[r2SCAN+rVV10] H/Si(001)-(2×1), reaction PH3(g) + H* → PH2* + H2(g) (exchange with a surface group; the two bonds swap partners) at a surface Ge atom next to Ge, lateral cell area of 2.36 nm²: d(P–Ge) at the TS (bond formed) = 2.76 Å, d(H–H) at the TS (bond formed) = 0.98 Å, R(P-H) in the transition-state geometry, bond broken = 1.68 Å, R(Ge-H) in the transition-state geometry, bond broken = 1.87 Å, lower-bound estimate of the transition structure's imaginary frequency = 1160 1/cm
[CCSD(T)//ωB97X-D3(BJ)] gaseous SiH, name: silylidyne radical: IE_ad = 7.92 eV, adiabatic electron affinity = 1.25 eV
[r²SCAN] layered hexagonal AlN alloyed with Mg and Ta (16.7% and 8.33% of the cation sublattice, respectively), flat layers imposed, film constrained in plane to the (0001) net of the wurtzite phase, equibiaxial strain -3%, alloy modeled by one Al36Mg8Ta4N48 SQS (remark: not checked against measurements): a = 3.088 Å, c lattice parameter = 4.679 Å
[ωB97M-V/SMD//B3LYP-D4] oxidative attack of aqueous HO2⁻ on the Si–H bond of SiF3-H, 3 additional explicit water molecules, 1 M etchant, stepwise oxidation (remark: this method missed its lab check; probably too high, as this functional overestimates saddles with a long O-O bond): gas-phase electronic contribution to the activation free energy at 25 °C = 91.4 kJ mol⁻¹, implicit-solvent correction to the activation free energy at 25 °C = 16.6 kJ mol⁻¹, zero-point correction to the Gibbs free energy barrier at 25 °C = -16.2 kJ mol⁻¹, thermal enthalpy part of the Gibbs energy barrier at 25 °C = 3.7 kJ mol⁻¹, contribution of the entropy of activation to ΔG‡ at 25 °C (−TΔS‡) = -8.9 kJ mol⁻¹
[HSE] wurtzite ZnO (space group P63mc), Cu on Zn's site next to a vacancy of Zn, charge +1, spin 2, about C1 symmetry, nucleus: O with 1 Cu at 1.90 Å and 3 Zn at 2.01 to 2.03 Å, 1.9 Å from the atom with the most spin, mean of 2 alike (remark: the ground state is unsure; sensitive to the k-mesh): p-orbital spin population in the atom's PAW sphere = 0.190 electrons
[rev-vdW-DF2] NH2* on Ni(111), lateral cell area: 0.85 nm² (remark: not checked against measurements): integral formation energy per adsorbate at 1.2 nm⁻², NH3(g)/H2(g) references = -0.42 eV, integral formation energy per adsorbate at 2.4 nm⁻², NH3(g)/H2(g) references = -0.40 eV, integral formation energy per adsorbate at 3.5 nm⁻², NH3(g)/H2(g) references = -0.37 eV, integral formation energy per adsorbate at 4.7 nm⁻², NH3(g)/H2(g) references = -0.33 eV, integral formation energy per adsorbate at 7.1 nm⁻², NH3(g)/H2(g) references = -0.27 eV, integral formation energy per adsorbate at 8.3 nm⁻², NH3(g)/H2(g) references = -0.26 eV
[ωB97M-V/C-PCM//B3LYP-D4] the aqueous cleavage of the Si-O bond of Si(OH)3-OSi(OH)3 (a cluster model of SiO2) by F⁻, 1 further explicit water, etchant at 1 mol/L, associative path (remark: this method missed its lab check; with so few waters the separated reactants lie too high, so the etchant seems too reactive): ΔGRC relative to isolated reactants (T = 25 °C) = -42.5 kJ mol⁻¹, G(TS1) − G(separated reactants) for Si–F formation at 25 °C = -8.7 kJ mol⁻¹, ΔG(INT) vs. separated reactants (adduct, 25 °C) = -29.7 kJ mol⁻¹, ΔG of TS2 vs. separated reactants (Si–O cleavage, 25 °C) = 7.6 kJ mol⁻¹, Gibbs free energy of the product complex relative to the separated reactants at 25 °C = -12.0 kJ mol⁻¹
[r2SCAN+rVV10] α-cristobalite SiO2(101) with 4.9 Q3 silanols (single Si-OH) per nm², reaction O-MoCl4* + AlEt3 → O-MoEtCl3* + AlEt2Cl (ligand swap with a co-reactant; following O-H* + MoCl5 → O-MoCl4* + HCl; the grafted Mo is bonded to one O of the surface), lateral cell area of 1.63 nm² (remark: not checked against measurements): adsorption energy before reaction (negative if bound) = -1.58 eV, E_rxn (separated products vs. separated reactants) = -1.04 eV, ΔE_rxn from the separated reactants to the separated products, at the most favourable site found = -1.09 eV, E_rxn with the gaseous product still adsorbed, relative to the separated reactants = -2.39 eV, desorption energy of the gas-phase product = 1.35 eV
[B3LYP-D4/C-PCM with no outer waters] [PdCl4]2− in water, square-planar geometry, singlet state: zero-point vibrational energy = 10.5 kJ mol⁻¹, Pd–L sym. str. harmonic freq. = 274 1/cm, coordination number of Pd = 4
[HSE06 on r2SCAN geometries] InGaZnO4 in the amorphous state, O atom (bonded to 1 Ga and 2 Zn; 3.12 Å from the defect) at an O vacancy (charge +2; the missing O was bonded to 1 Ga and 2 Zn; nearest metals Zn at 2.6 Å, Zn at 2.8 Å, Zn at 2.9 Å, Ga at 2.9 Å and Ga at 3.5 Å) (remark: such values missed their lab check; a learned potential made the glass): ¹⁷O quadrupole coupling constant (C_Q) = 6.12 MHz
[r2SCAN-D4//ωB97X-D3(BJ)] pre-reaction complex of the gas-phase ligand exchange NbF5 + SiH2Cl2 → NbClF4 + SiH2ClF, singlet spin state (remark: not checked against measurements): ΔH_298 with respect to the isolated reactants = -23.1 kJ mol⁻¹
[PBE0-D3(BJ)] the gas-phase reaction SeEt2 + HF → SeEtF + C2H6 (remark: not checked against measurements): ΔrH(298 K) = 61.8 kJ mol⁻¹, ΔS_rxn at 298 K and 1 bar = 23 J/(mol K)